Simulation summary

Calculations on In3Sr6Zn (P21/m, #11) with r2SCAN yield a DOS at the Fermi level of 0.39 per eV per atom.
Calculations on Ba2In3Mg6 (P-62m, #189) with r2SCAN yield a Ba 5d partial density of states at the Fermi level per eV per Ba atom of 0.80, an In 5s partial density of states at the Fermi level per eV per In atom of 0.026 and an In 5p partial density of states at the Fermi level per eV per In atom of 1.13.
With r2SCAN, we obtain for Sc2Ru3Ga (R-3m) an average Bader volume of Sc of 11.2 Å3, an average Bader volume of Ru of 20.4 Å3 and an average Bader volume of Ga of 14.9 Å3.
Calculations on the 193Ir Mössbauer effect in CuIrMg3Y3Zn (P-6, #174) with r2SCAN yield a δIS (Ir, rel. to Ir metal) of 2.18 mm/s.
Calculations on Zr6Mn2Au (Immm) with r2SCAN yield a bulk resistivity times mean free path along the axis where the product is largest of 34.1 ×10⁻¹⁶ Ω m² and a spin polarisation of the current of 27 %.
With r²SCAN+rVV10, we obtain for CuPd2Te6 (P-31m, #162) an interband contribution to ε2 at 3 eV of 5.1 and an interband contribution to ε2 at 5 eV of 4.0.
Calculations on AsI (C2/m, #12) with r²SCAN + SOC yield a valence-band spin splitting of 0.00 meV, a spin-splitting parameter α of the valence band of 0.00 eV Å, an energy separation of the spin-split conduction bands of 0.00 meV and a linear spin-splitting coefficient of the conduction band of 0.00 eV Å.
Calculations on AlGe2Pd8 (C2/m, #12) with r2SCAN yield a Pd 4d partial density of states at the Fermi level per eV per Pd atom of 0.29, an Al 3p partial density of states at the Fermi level per eV per Al atom of 0.43, a Ge 4s partial density of states at the Fermi level per eV per Ge atom of 0.12 and a Ge 4p partial density of states at the Fermi level per eV per Ge atom of 0.43.